With DFT-PBEsol, we obtain for erbium-doped Hf₀.₅Zr₀.₅O₂ in the polar Pca2_1 phase, Er on 12.5% of cation sites with compensating V_O on 3.12% of O sites (cell and ions relaxed to zero stress, single Hf₁₄Zr₁₄Er₄O₆₂ SQS cell, single-domain state, 1 along the long axis, 3 along P measured from the fluorite phase) (remark: not checked against measurements; functionals disagree widely) a piezoelectric constant d33 of -1.2 pm/V and a piezoelectric constant d33,f of a clamped film (along c) of -1.45 pm/V.
Calculations on an Mo adatom at a close-packed step on Mo(110) with Cu at alternate step-edge sites with r2SCAN+rVV10 (remark: the adatom is metastable, as it's lower once it enters or rearranges the surface; the slab's magnetism may be an artefact; the added element's arrangement is assumed) yield an energy at the step's foot relative to the terrace of -0.687 eV.
With r2SCAN + T-matrix and Boltzmann transport, we obtain for the In vacancy in bixbyite In₂O₃ (In site with S₆ symmetry, charge state -3, free-carrier scattering neglected, defect concentration 1 × 10²⁰ cm⁻³) (remark: this method missed its lab check on dopants that give free carriers; the defect's scattering is probably a little low; a lower structure may have been missed; this charge state may not be the stable one) a lattice thermal conductivity at 200 K of 13.2 W/(m K), a lattice thermal conductivity at 400 K of 7.30 W/(m K) and a lattice thermal conductivity at 600 K of 5.28 W/(m K).
With scalar-relativistic PBE0, we obtain for the isolated neutral Cl–Hg diatomic system (lowest electronic state found, relative to the separated-atom limit) (remark: not checked against measurements) an interaction energy (0.7 Å apart) of 643.7 eV, an interaction energy (0.8 Å apart) of 387.1 eV, an interaction energy (0.9 Å apart) of 237.3 eV, an interaction energy (1 Å apart) of 149.4 eV, an interaction energy (1.1 Å apart) of 96.32 eV and an interaction energy (1.2 Å apart) of 62.89 eV.
Calculations on the reaction Si-CH3 + H2 → Si-H + CH4 of one molecule with one Si-CH3 bond in amorphous hydrogenated silicon carbide (a-SiC:H) containing 42 at.% hydrogen (Si₄₀C₄₄H₆₀ model) (at one 1.86 Å bond picked as typical, with the attacked Si bonded to 4 C, and the leaving C to 3 H and 1 Si at angles of 107°, 113° and 114° to the bond, with the molecule beside it, before it reacts) with r2SCAN+rVV10 (remark: the glass is a bond-switching model) yield a distance from the attacked Si to the leaving C of 1.86 Å, a distance from the attacked Si to the molecule's attacking H of 5.26 Å, a distance from the molecule's attacking H to the transferred H of 0.75 Å and a distance from the leaving C to the transferred H of 5.33 Å.
Calculations on polar orthorhombic (Pca21) Hf₀.₅Zr₀.₅O₂ with Lu on 3.12% of the cation sites and Ta on 3.12% of the cation sites (cell and ions relaxed to zero stress, single Hf₁₅Zr₁₅LuTaO₆₄ SQS cell, single-domain state, 1 along the long axis, 3 along P measured from the fluorite phase) with DFT (LDA) (remark: not checked against measurements) yield a piezoelectric constant e33 of -1.60 C/m², a piezoelectric constant e31 of -1.30 C/m², a piezoelectric constant e32 of -1.51 C/m², a piezoelectric constant e15 of -0.18 C/m² and a piezoelectric constant e24 of 0.74 C/m².
With RPBE ΔSCF on r2SCAN+rVV10 geometries, we obtain for a surface Ru atom (bonded to 9 Ru, and to Si of the adsorbate; level with the adsorbate-free surface's top heavy atom) beside the adsorbed product of the step SiH3(NiPr2) → SiH3* + NiPr2* on bare Ru(0001) surface (at a coverage of 0.99/nm²) (remark: its lab check passed, but had no case like this; the product may have lower forms) a core-level Ru 3d5/2 binding energy (from the Fermi level, calibrated to one measured line) of 279.62 eV and a core-level Ru 3d5/2 binding-energy shift (relative to the substrate's own line) of -0.38 eV.
Calculations on a rutile cell of 8 TiO₂ formula units with 2 Ti replaced with Ga and 1 O atom removed ((101) layer lattice-matched by strain to RuO₂, lowest in energy of the arrangements tried, space group P1, parent rutile cell axes, single domain under constant strain at 0 K) with r2SCAN+rVV10 with PBEsol's Born charges and ε∞ (remark: this method missed its lab check; for one orientation of the dopants; undoped rutile TiO2 comes out much too soft) yield a lowest principal static permittivity of 49.8, a middle principal static permittivity of 73.2 and a highest principal static permittivity of 103.
Calculations on triethylaluminium adsorbed on pristine Cu(111) (lateral cell area: 0.88 nm²) with transition-state theory on optB88-vdW//r2SCAN+rVV10 (remark: not checked against measurements; crowded by its periodic images) yield a Arrhenius activation energy of molecular desorption (250 °C) of 1.06 eV, a log10 of the rate constant of molecular desorption in s⁻¹ (150 °C) of 5.8, a log10 of the rate constant of molecular desorption in s⁻¹ (250 °C) of 8.2, a log10 of the rate constant of molecular desorption in s⁻¹ (350 °C) of 9.8 and a log10 of the rate constant of molecular desorption in s⁻¹ (450 °C) of 10.9.
Calculations on an N atom (bonded to 2 H and C, and to Si of the surface) of intact adsorbed BuNH2 on dried amorphous SiO2, with strained, exposed Si and 1.4 free OH per nm² (coverage 0.69 per nm²) with r2SCAN ΔSCF on r2SCAN+rVV10 geometries (remark: not checked against measurements; one small patch, and a learned potential made the glass; the surface is metastable, as it has a lower form) yield a core-level N 1s binding-energy shift (relative to N bonded to 2 H and C in gaseous BuNH2) of 2.72 eV, an initial-state part of the N 1s shift (relative to N bonded to 2 H and C in gaseous BuNH2) of 3.79 eV and a final-state (screening) part of the N 1s shift (relative to N bonded to 2 H and C in gaseous BuNH2) of -1.07 eV.
Calculations on the reaction of Ti(N(CH₃)₂)(NH₂)* with H* to form Ti(NH₂)* and HN(CH₃)₂* on N/Ti-terminated TiN(100) with harmonic transition-state theory on rev-vdW-DF2 (remark: this method missed its lab check on barriers; the saddle is only one stage's, and another may be higher; DFT didn't follow the whole path) yield a log10 of the forward rate constant in s⁻¹ (200 °C, per site at unit coverages) of -5.6, a log10 of the forward rate constant in s⁻¹ (300 °C, per site at unit coverages) of -2.2, a log10 of the forward rate constant in s⁻¹ (400 °C, per site at unit coverages) of 0.1 and a log10 of the backward rate constant in s⁻¹ (300 °C, per site at unit coverages) of 8.6.
With r2SCAN + dilute-defect thermodynamics with r2SCAN vibrations, we obtain for a vacant Si site in Hf2 Si1 [I4/mcm, no. 140] (remark: this method missed its lab check on diffusion in compounds) a log10 of the equilibrium concentration per lattice site at 400 °C (stoichiometric crystal) of -19.3, a log10 of the equilibrium concentration per lattice site at 400 °C (0.2 at.% excess Hf) of -3.3 and a log10 of the equilibrium concentration per lattice site at 400 °C (0.2 at.% excess Si) of -30.5.
With harmonic transition-state theory on rev-vdW-DF2, we obtain for the bond-breaking step that turns adsorbed CH₃C(O)CC(CH₃)O into adsorbed CH₃CCC(CH₃)O plus oxygen adatom on Al/Ni-terminated NiAl(110) (remark: this method missed its lab check on barriers) a log10 of the forward rate constant in s⁻¹ (200 °C) of 6.2, a log10 of the forward rate constant in s⁻¹ (300 °C) of 7.3, a log10 of the forward rate constant in s⁻¹ (400 °C) of 8.1 and a log10 of the backward rate constant in s⁻¹ (300 °C, per site at unit coverages) of 4.5.
Calculations on layered hexagonal (held flat) AlN with Mg on 25% of the cation sites and Ta on 12.5% of the cation sites (clamped to the wurtzite phase's (0001) plane at -2% biaxial strain, one quasi-random Al30Mg12Ta6N48 cell) with DFT-PBEsol (remark: not checked against measurements) yield an energy relative to the wurtzite film of 339.5 meV per formula unit.
Calculations on the B_Si substitutional defect at the coincidence-site-lattice interface of Si-terminated CoSi₂(111) with β-phase Si₃N₄(0001) (substituting on the most compressed Si site, one solute atom per 0.49 nm², matched at 4:1 surface cells, rotated by 0°, Si₃N₄ strained by -1.2% and -1.2%) with DFT-r2SCAN (remark: not checked against measurements; an idealized interface, with no sites tried inside the Si3N4) yield a segregation energy from a substitutional site in bulk CoSi2 (negative if bound) of -0.94 eV.
With DLPNO-CCSD(T)/CBS//B3LYP-D4 plus ωB97M-V/SMD solvation, we obtain for the aqueous cleavage of the Si-Cl bond of SiCl(OH)2-Cl by acid hydrolysis with H3O⁺ (3 further explicit waters, etchant at 1 mol/L, associative path) (remark: this method missed its lab check; the change with temperature is unreliable; probably too high, as the hydronium must stay beside the bond) a log10 of the Eyring rate per bond in s⁻¹ (80 °C, 1 mol/L of etchant) of 0.6 and a log10 of the Eyring rate per bond in s⁻¹ (160 °C, 1 mol/L of etchant) of 1.0.
With HSE06 on r2SCAN geometries, we obtain for an Li atom dissolved interstitially in amorphous Na₂Si₂O₅ (charge state q = +1, arithmetic mean over cells) (remark: not checked against measurements; a learned potential made the glass) a barrier to migrate 10 Å from its lowest site of 1.32 eV.
With LC-ωPBE-D3(BJ)/SMD//B3LYP-D4, we obtain for the aqueous cleavage of the Zn-O bond of Zn(OH)(H2O)2-OGa(OH)2(H2O) (a cluster model of an oxide of In, Ga, Zn or Sn, such as IGZO or ITO) by oxalic acid (3 extra explicit H2O, [etchant] = 1 M, incoming ligand coordinates to the metal first) (remark: this method missed its lab check; in ωB97M-V/SMD it lies below a neighboring minimum, so is no barrier from that side; a structure keeps a stray imaginary mode; includes the metal's uptake of water; the metal may hold too few waters; forms with a further bridge, which can be much lower, were left out) a Gibbs energy of the third transition state relative to the separated reactants (H transfer, 25 °C) of -62.1 kJ/mol.
Calculations on Ti at an interstitial site in As2 Se3 [C2/m, no. 12] with DD-RSH-CAM (remark: a lower state may be missing; the guest may have taken a host atom's site; less sure for a partly filled d or f shell; a charge may not be stable; this method missed its lab check) yield a transition level above valence band (+4/+3) of 0.04 eV and a transition level below conduction band (+4/+3) of 0.90 eV.
Calculations on gaseous ClO2 (name: chlorine dioxide) with PBE0-D3(BJ)//ωB97X-D3(BJ) (remark: not checked against measurements) yield a vertical ionization energy of 10.90 eV, an adiabatic ionization energy of 10.68 eV, a vertical electron affinity of 1.55 eV and an anion vertical detachment energy of 2.25 eV.
Calculations on gaseous Fe(C4H6)⁻ (quartet, anion of: (butadiene)iron) with B2GP-PLYP-D3(BJ)//ωB97X-D3(BJ) (remark: a ground state's spin is unsure) yield an electronic energy of the sextet relative to the quartet of -0.07 eV.
With r2SCAN+rVV10, we obtain for the etch step (*Si)(*SiH)2SiH + H2O(g) + H2O(g) → (*Si)(*SiH)SiH(OH) + *SiH2 + H2O(g) (H2O breaking the Si-Si chain bond, with a second H2O as the proton's relay) on slab of Si(110) whose top-layer atoms are each capped with one H (periodic slab with a lateral area of 1.25 nm²) a Si-O distance at the transition state (a bond that the reaction forms) of 1.75 Å, a O-H distance at the transition state (a bond that the reaction forms) of 1.13 Å, a Si-H distance at the transition state (a bond that the reaction forms) of 2.09 Å, a O-H distance at the transition state (a bond that the reaction breaks, shorter of two) of 1.07 Å, a O-H distance at the transition state (a bond that the reaction breaks, longer of two) of 1.32 Å and a Si-Si distance at the transition state (a bond that the reaction breaks) of 3.22 Å.
Calculations on the isolated neutral Ne–Al diatomic system (lowest electronic state found, relative to the separated-atom limit) with scalar-relativistic Hartree-Fock (remark: not checked against measurements) yield an interaction energy (1.5 Å apart) of 3.662 eV, an interaction energy (1.6 Å apart) of 2.681 eV, an interaction energy (1.8 Å apart) of 1.570 eV, an interaction energy (2 Å apart) of 0.975 eV, an interaction energy (2.2 Å apart) of 0.608 eV and an interaction energy (2.4 Å apart) of 0.373 eV.
With ωB97M-V without VV10//ωB97X-D3(BJ), we obtain for gaseous Ca(O2CH)2 (name: bis(formato)calcium) a dipole moment of 0.01 D.
Calculations on strontium-doped HfO₂ in the polar Pca2_1 phase, Sr on 3.12% of cation sites with compensating V_O on 1.56% of O sites ((111) thin film, in-plane biaxial strain +3%, one Hf₃₁SrO₆₃ quasirandom supercell, homogeneous ferroelectric switching along the polar/spacer layer-exchange path) with r2SCAN+rVV10 (remark: not checked against measurements) yield a switching barrier of 49.4 meV per formula unit, an energy of the reversed state relative to the start, with the dopants left in place of 8.0 meV per formula unit, a spontaneous polarization (half the charge switched along c) of 41.2 μC/cm² and a spontaneous polarization (normal to the film) of 23.2 μC/cm².
With ωB97M(2)//PBE0-D3(BJ), we obtain for the gas-phase reaction IrCp(CO)(CNMe) → IrCp(CNMe) + CO (CNMe: methyl isocyanide) (remark: not checked against measurements; a ground state's spin is unsure) a bond dissociation enthalpy at 298 K of 301.1 kJ/mol.
With transition-state theory on optB88-vdW//r2SCAN+rVV10, we obtain for the reaction C4H10O3P* + H2O → BuPO3H2 + OH* at a full inhibitor layer of butylphosphonic acid (bound by BuPO3H2 + OH* → PC4H10O3* + H2O; 3.3 per nm²) on amorphous HfO₂ surface with an OH density of 6.7 nm⁻² (10 Pa gas pressure, 1.19 nm² cell) (remark: r2SCAN+rVV10 missed its lab check on layers' densities and losses; includes a rearrangement of the surface; one patch of a glass that a learned potential made; the loss may only thin the layer; the saddle may be that of another motion) a log10 of the net rate per site in s⁻¹, ignoring competing reactions (150 °C) of -17.2, a log10 of the net rate per site in s⁻¹, ignoring competing reactions (250 °C) of -12.1, a log10 of the net rate per site in s⁻¹, ignoring competing reactions (350 °C) of -8.7 and a log10 of the net rate per site in s⁻¹, ignoring competing reactions (450 °C) of -6.2.
With LAK ΔSCF on r2SCAN geometries, we obtain for an O atom (neighbours Ga at 1.84 Å (which has 4 O), Ga at 1.86 Å (4 O), Zn at 1.99 Å (4 O); 2.53 Å from the defect) at an O vacancy holding one H (charge -1; as H on metal; the missing O was bonded to 3 Ga and 1 Zn; nearest metals Ga at 2.0 Å, Ga at 2.2 Å, Ga at 2.4 Å, Zn at 2.4 Å and Ga at 3.0 Å) in a-In–Ga–Zn–O with cation ratio In:Ga:Zn = 1:3:2 (remark: not checked against measurements; a learned potential made the glass; it may ionize in a larger cell; metals trap two of the electrons, and in HSE06 such forms are almost never as stable as charge +1; includes a lasting rearrangement of the glass; without the cell's charged background, about 0.2 eV higher per unit of positive charge) a core-level O 1s binding-energy shift (relative to its element's mean in the defect-free film) of 0.41 eV.
With r2SCAN+rVV10, we obtain for HfO₂ (tetragonal, P42/nmc) with [Al] = 6.25% of cation sites, compensating [V_O] = 1.56% of O sites and the dopants filling consecutive cation planes normal to the FE-phase b axis one by one (variable-cell relaxation to zero stress, Hf₃₀Al₂O₆₃ supercell) (remark: not checked against measurements; the cell is held, and may deform if free) a mean optical permittivity of 4.64.
Calculations on antipolar orthorhombic (Pbca) Hf₀.₅Zr₀.₅O₂ doped with 6.25 cat.% Y, charge-compensated by oxygen vacancies on 1.56% of the O sites (ε_xx = ε_yy = +3% referred to the polar phase's (001) plane, this phase's own lowest-energy orientation, one SQS realization, Hf₁₅Zr₁₅Y₂O₆₃) with DFT-PBEsol (remark: not checked against measurements) yield a computed band gap (counting any defect levels) of 3.55 eV.
With DFT-r2SCAN, we obtain for an O atom (bonded to 2 In and 1 Ga; 3.94 Å from the defect) at an O vacancy holding two H (charge +2; as one H on metal and a hydroxyl; the missing O was bonded to 3 In; nearest metals In at 2.0 Å, In at 2.1 Å, In at 2.3 Å, Zn at 3.1 Å and In at 3.2 Å) in amorphous InGaZnO4 (remark: not checked against measurements; a learned potential made the glass; without the cell's charged background, about 0.2 eV higher per unit of positive charge; with the core hole its sign may differ) an initial-state O 1s binding-energy shift (relative to its element's mean in the defect-free film) of -0.08 eV and an initial-state O 1s binding-energy shift (relative to the same atom without the defect) of -0.10 eV.
With PBE0-D3(BJ)/SMD//B3LYP-D4, we obtain for the Si-Si oxidation step for Si in NH₃/H₂O₂/H2O solution (cluster model: SiH(SiH₃)₂-SiH₃) (multi-step oxidation pathway, 3 extra explicit waters, 1 mol L⁻¹ pre-associated etchant) (remark: this method missed its lab check; the change with temperature is unreliable) a log10 of the Eyring rate per bond in s⁻¹ (80 °C, 1 mol/L of preassociated etchant) of -0.1.